Simulation summary

r2SCAN+rVV10 predicts that a neutral boron-on-nickel antisite defect (B(Ni)) (site 2 of 3) in Ni7B3 (space group P6_3mc, #186) (in the nickel-rich limit, using a cell of 40 atoms) has a formation energy of 2.85 eV.
MACE-MPA-0 (machine-learned potential) gives a neutral tin-on-hafnium antisite defect (Sn(Hf)) in HfSnO4 (space group P-42_1m, #113) (24-atom cell, μi = μi(pure element)) a formation energy of 5.53 eV.
PET-MAD-S 1.6 (machine-learned potential) predicts that a neutral vacancy on the calcium sublattice (V(Ca)) (12-fold site) in Ca3Pt2Ga9 (space group C2/m, #12) (28-atom cell, μi = μi(pure element)) has a formation energy of 2.20 eV.
LDA predicts that a neutral germanium-on-tellurium antisite defect (Ge(Te)) (site 2 of 3) in ordered Sn0.5Ge0.5Se0.5Te0.5 (space group P3m1, #156) (48-atom cell, μi = μi(pure element)) (remark: doubtful) has a formation energy of 1.20 eV.
MACE-MPA-0 (machine-learned potential) predicts that a neutral Pt-on-Mo antisite (site 4 of 5) in WMo8Pt3 (space group P2/m) (24-atom cell, from the pure elements) has a formation energy of -0.73 eV.
PBEsol predicts that a neutral Cu interstitial in Cs2Rb2OBr2 (space group I4/mmm) (35-atom cell, from the pure elements) has a formation energy of 2.29 eV.
r2SCAN+SOC predicts that the neutral nitrogen interstitial (N(i)) in Ni3InSn5 (space group P6/mmm, #191) (27-atom cell, μi = μi(pure element)) (remark: doubtful: it includes the strain energy of another functional's geometry) has a formation energy of 1.12 eV.
PET-MAD-S 1.6 (machine-learned potential) gives neutral interstitial rhodium (Rh(i)) in Rh (27-atom cell, μi = μi(pure element)) a formation energy of 7.41 eV.
r2SCAN predicts that a neutral Ni vacancy in Pd3Ni (space group P4/mmm) (32-atom cell, Pd-rich) has a formation energy of 0.97 eV.
PBEsol predicts that a neutral H interstitial in PtZn3 (space group Pm-3m) (32-atom cell, Pt-rich) has a formation energy of 0.68 eV.
AM05 predicts that a neutral tin-on-silicon antisite defect (Sn(Si)) in ordered Sn0.25Ge0.25Si0.5O2 (space group P-4, #81) (24-atom cell, μi = μi(pure element)) (remark: doubtful: it includes the strain energy of another functional's geometry) has a formation energy of 4.76 eV.
rVV10 predicts that the neutral hydrogen interstitial (H(i)) in L10 TaIr (in the tantalum-rich limit, using a cell of 32 atoms) (remark: doubtful: it includes the strain energy of another functional's geometry) has a formation energy of 0.45 eV.